Simulation summary

DFT (LDA) gives a lead substitutional on indium in Ti₅In₃ (No. 193) (1 in 12) a DOS within ~0.4 eV of E_F of 1.181 states/eV per atom.

r²SCAN+rVV10 predicts that a neutral gold-on-vanadium antisite defect in VAu (No. 129) (32-atom cell) has a DOS within ~0.4 eV of E_F of 0.950 states/eV per atom.

DFT-PBEsol gives a gallium substitutional on indium in Au₅In (No. 123) (1 in 4) a DOS within ~0.4 eV of E_F of 0.335 states/eV per atom.

DFT-PBEsol gives a cadmium substitutional on aluminum in Sc₉ZrAl₂ (No. 123) (1 in 4) a DOS within ~0.4 eV of E_F of 1.308 states/eV per atom.

DFT-PBEsol gives In₅AlAs₃Sb₃ (No. 38) a DOS within ~0.4 eV of E_F of 0.378 states/eV per atom.

r²SCAN+D3(BJ)+SOC predicts that Sc₂Pt₂In (No. 127) has a DOS within ~0.4 eV of E_F of 0.579 states/eV per atom.

DFT-PBEsol gives B substituting for Si (next to 3 Ge and 1 Si) in Sn3Ge5Si4 (Pm) (6.25% B) a DOS within ~0.4 eV of E_F of 0.107 states/eV per atom.

r²SCAN+SOC gives a neutral lanthanum vacancy (6-fold site) in La₅GaAl₂ (No. 140) (32-atom cell) a DOS within ~0.4 eV of E_F of 0.930 states/eV per atom.

r²SCAN+D3(BJ) predicts that a neutral titanium vacancy in ZrTi₃N (No. 221) (40-atom cell) has a DOS within ~0.4 eV of E_F of 0.947 states/eV per atom.

HSE12s gives Pd₂In (No. 62) a DOS within ~0.4 eV of E_F of 0.327 states/eV per atom.

TM gives Se substituting for N in TiZrCN (R3m) (1 in 7) a DOS within ~0.4 eV of E_F of 0.317 states/eV per atom.

TASK gives an iron substitutional on niobium in niobium(II) sulfide (No. 187) (25% Fe) a DOS within ~0.4 eV of E_F of 0.527 states/eV per atom, a spin polarization ratio near the Fermi energy of -19.26 %, a total magnetization of the cell of 2.808 Bohr magnetons and a largest local spin magnetic moment μ_spin of 2.932 Bohr magnetons.

MS0 predicts that CaScHf₂N₄ (No. 74) has a DOS within ~0.4 eV of E_F of 0.157 states/eV per atom.

DFT-HSE06 predicts that a nickel substitutional on iridium in Y₅Ir₃ (No. 193) (1 in 12) has a DOS within ~0.4 eV of E_F of 0.605 states/eV per atom.

SG4 predicts that a nitrogen substitutional on oxygen in La₃SnO₂ (No. 139) (1 in 10) has a DOS within ~0.4 eV of E_F of 0.376 states/eV per atom.

TASK gives a neutral carbon vacancy (site 3 of 6) in Hf₂WSi₃C₆ (No. 156) (36-atom cell) a DOS within ~0.4 eV of E_F of 0.225 states/eV per atom.

DFT-HSE06 predicts that a neutral silver vacancy (next to 5 Ag and 7 Pt) in Pt₂Ag (No. 143) (36-atom cell) has a DOS within ~0.4 eV of E_F of 0.569 states/eV per atom.

TM gives a neutral zinc vacancy in ZrZn₃ (No. 221) (32-atom cell) a DOS within ~0.4 eV of E_F of 0.605 states/eV per atom.

WC gives a ruthenium substitutional on cobalt in L21 Co₂FeAl (25% Ru) a DOS within ~0.4 eV of E_F of 0.473 states/eV per atom, a spin polarization ratio near the Fermi energy of 10.67 %, a total magnetization of the cell of 9.125 Bohr magnetons and a largest local spin magnetic moment μ_spin of 2.733 Bohr magnetons.

rev-vdW-DF2 gives a neutral calcium vacancy (4-fold site) in Sr₂Ca₃Zn₂ (No. 2) (35-atom cell) a DOS within ~0.4 eV of E_F of 1.108 states/eV per atom.

DFT-PBEsol gives a germanium substitutional on aluminum (8-fold site) in Ca₃Ag₂Al₉ (No. 12) (1 in 18) a DOS within ~0.4 eV of E_F of 0.336 states/eV per atom.

BEEF-vdW predicts that a rhodium substitutional on iridium (site 1 of 3) in MgSc₆Ir₅ (No. 12) (1 in 10) has a DOS within ~0.4 eV of E_F of 0.410 states/eV per atom.

DFT-HSE06 predicts that a bismuth substitutional on aluminum (next to 6 Al and 8 Ru) in Ru₂Al₃ (No. 139) (1 in 15) has a DOS within ~0.4 eV of E_F of 0.178 states/eV per atom.

SOGGA predicts that a neutral gallium vacancy (8-fold site) in Sc₅PdGa₄ (No. 123) (40-atom cell) has a DOS within ~0.4 eV of E_F of 0.603 states/eV per atom.

DFT-PBEsol predicts that a molybdenum substitutional on niobium in Nb₈Fe₂PdSb₄ (No. 5) (1 in 16) has a DOS within ~0.4 eV of E_F of 0.811 states/eV per atom.

DFT-PBEsol gives NbCoC₂ (No. 123) a DOS within ~0.4 eV of E_F of 0.606 states/eV per atom, a Hill-averaged shear modulus G_H of 133.3 GPa, an E_Hill of 348.0 GPa, an excess enthalpy over a mechanical mixture of Fm3̄m NbC and Fm3̄m CoC of 192.6 meV atom⁻¹, a Poisson's ratio (Voigt–Reuss–Hill average) of 0.306 and a longitudinal sound velocity v_l (polycrystalline) of 7.975 km s⁻¹.

DFT-PBEsol gives a neutral strontium vacancy in SrCoGe₂ (No. 166) (32-atom cell) a DOS within ~0.4 eV of E_F of 0.737 states/eV per atom, a spin polarization ratio near the Fermi energy of -11.00 % and a largest local spin magnetic moment μ_spin of 0.564 Bohr magnetons.

DFT-HSE06 predicts that a neutral ruthenium vacancy (site 2 of 8) in ordered W₀.₇₅Mo₀.₂₅Ru₃ (No. 25) (32-atom cell) has a DOS within ~0.4 eV of E_F of 0.765 states/eV per atom.

DFT-r2SCAN gives a neutral antimony vacancy in Hf₅Co₂Sb (No. 69) (32-atom cell) a DOS within ~0.4 eV of E_F of 0.942 states/eV per atom.

DFT-HSE06 predicts that FeCo₄ (No. 187) has a DOS within ~0.4 eV of E_F of 0.473 states/eV per atom, a spin polarization ratio near the Fermi energy of -53.72 % and a largest local spin magnetic moment μ_spin of 3.104 Bohr magnetons.

r²SCAN+SOC predicts that an arsenic substitutional on germanium (site 2 of 2) in Y₂Ge (No. 157) (1 in 9) has a DOS within ~0.4 eV of E_F of 1.091 states/eV per atom.

rev-vdW-DF2 gives an iridium substitutional on vanadium in D022 VPt₃ (No. 139) (12.5% Ir) a DOS within ~0.4 eV of E_F of 0.957 states/eV per atom, a spin polarization ratio near the Fermi energy of 16.66 %, a total magnetization of the cell of 3.756 Bohr magnetons and a largest local spin magnetic moment μ_spin of 0.873 Bohr magnetons.